Simulation summary

Within optPBE-vdW, ordered InSe0.5S0.5 (100) (P2/m) (13.9 Å thick layer) (remark: doubtful: it includes the strain energy of another functional's geometry) is found to have a surface energy of 0.7 J/m2.

NiCo3Ti4 (Amm2) was studied in PBEsol, where its calculated band gap equals 0.0 eV.

Within HSE12, Ga2MgGeN4 (100) (I-42m) (6.9 Å thick layer) is found to have a calculated band gap of 1.0 eV.

Within PBEsol+DMFT, Ni2Si (dinickel silicide) (I4/mmm) is found to have a largest lasting moment of a d shell in the paramagnet of 0.064 μB, a largest instantaneous moment of a d shell of 0.982 μB and a mass enhancement of the quasiparticles of 1.236.

Pt_i^{0} in AgPt2Te3 (P-3m1) (36-atom supercell, referenced to the pure elements) was studied in HSE06 (remark: doubtful: it includes the strain energy of another functional's geometry), where its formation energy equals 0.7 eV.

Within HSE06, BaLi2As2 (100) (I4/mmm) (6.7 Å thick layer) is found to have a calculated band gap of 0.6 eV.

Within r²SCAN, Pd8Al7Ga (Cmmm) (middle pair) is found to have a density of states within about 0.4 eV of the Fermi level of 0.322 states/eV per atom and an interaction energy of the pair (negative for attraction) of 0.001 eV.

Within MACE-MPA-0 (machine-learned potential), V_Pd^{0} (site 3 of 5) in Pd14MnW (P4/mmm) (32-atom supercell, referenced to the pure elements) is found to have a formation energy of 1.4 eV.

Ti3Ge (110) (Cmcm) (10.0 Å thick layer) was studied in MVS, where its work function equals 3.6 eV.

Pb2CdS2Se (P1) was studied in GAM (remark: doubtful: it includes the strain energy of another functional's geometry), where its formation energy equals -0.4 eV/atom.

Within PBEsol, Sc3Cu2AgSe6 (P-31m) is found to have a volume of 19 Å³/atom.

Within r²SCAN, a (001) surface slab of Zn3Hf2 (~8 Å thick, outermost Zn replaced by Hg) is found to have a calculated band gap of 0.0 eV.

Within PBEsol, Bi2SbTe (10-10) (R-3m) (4.0 Å thick layer) is found to have a work function of 4.6 eV.

V_Si^{0} in AlSiP3 (Pnma) (supercell size: 40 atoms) was studied in r²SCAN, where its mean outward shift of the defect site's first shell of neighbours equals 0.105 Å and its largest shift of a host atom equals 0.280 Å.

Within r²SCAN, Al2GeO5 (Cmcm) is found to have a formation energy of -2.8 eV/atom.

Within HSE12s, Zn3CdS3Te (010) (Cm) (7.9 Å thick layer) is found to have a calculated band gap of 3.0 eV.

Within r2SCAN+SOC, Bi_As (next to 4 Y and 2 Zr) in ZrY3As4 (Cmmm) (site fraction 1/16) (remark: doubtful: it includes the strain energy of another functional's geometry) is found to have a substitution energy of 1.9 eV.

I_Se (site 3 of 5) in VMo3Se7Te (Cm) (site fraction 1/28) was studied in HSE06+D3(BJ), where its density of states within about 0.4 eV of the Fermi level equals 0.265 states/eV per atom.

Within HISS, wolframite-type scandium orthotantalate is found to have a calculated widest gap near the Fermi level of 6.686 eV and a calculated gap between filled and empty levels of 6.686 eV.

Bi_Ag^{0} in BiInAg4 (F-43m) (24-atom supercell, referenced to the pure elements) was studied in WC (remark: doubtful: it includes the strain energy of another functional's geometry), where its formation energy equals 0.6 eV.

Pt3PdCr (Cm) was studied in PET-OMat-S (machine-learned potential), where its shear modulus (Hill average) equals 79.38 GPa, its Young's modulus (Hill average) equals 203.1 GPa, its energy of mixing from CrPd4 and CrPt4 in the I4/m structure equals -13.17 meV/atom, its Poisson's ratio (Hill average) equals 0.279, its longitudinal speed of sound in a polycrystal equals 3.964 km/s and its transverse speed of sound in a polycrystal equals 2.195 km/s.

Within optPBE-vdW, V_Ta^{0} (next to 7 Ru and 5 Si) in RuTaSi (P2_1/m) (supercell size: 36 atoms) is found to have a density of states within about 0.4 eV of the Fermi level of 0.651 states/eV per atom.

Within r²SCAN, Nb2HfP (Cmcm) is found to have a density of states within about 0.2 eV of the Fermi level of 0.398 states/eV per atom.

Within MACE-MPA-0 (machine-learned potential), the (11-20) surface of InSbO3 (R3m) (8.9 Å film) is found to have a surface energy of 0.7 J/m2.

Within HSE06, La_K in rhombohedral potassium metaniobate (site fraction 1/7) (remark: doubtful: it includes the strain energy of another functional's geometry) is found to have a substitution energy of -3.0 eV.

Within vdW-DF3-opt2, the (001) surface of Ag4Zn (C2/m) (9.0 Å film) (remark: doubtful: it includes the strain energy of another functional's geometry) is found to have a surface energy of 1.2 J/m2.

Within LDA, Zn_Ti in half-Heusler PtTiGe (F-43m) (site fraction 1/8) (remark: doubtful: it includes the strain energy of another functional's geometry) is found to have a substitution energy of 2.5 eV.

Within r2SCAN+rVV10, Ge_Al (site 3 of 4) in Al4In3P6As (Cm) (site fraction 1/12) (remark: doubtful) is found to have a substitution energy of 2.2 eV.

Ba2InTe4 (P21/m) was studied in SCAN+rVV10, where its density of states within about 0.4 eV of the Fermi level equals 0.074 states/eV per atom.

Within LAK, Zn_Ni in Ni4Si (I4/m) (with 25% zinc) is found to have a density of states within about 0.4 eV of the Fermi level of 0.524 states/eV per atom.

Within SevenNet-l3i5 (machine-learned potential), Ca7Ba2 (P-31m) is found to have a volume of 47 Å³/atom.

A neutral Br interstitial in Tl2InBiBr6 (R3) (30-atom cell, from the pure elements) was studied in HSE06 (remark: doubtful: it includes the strain energy of another functional's geometry), where its formation energy equals -0.2 eV.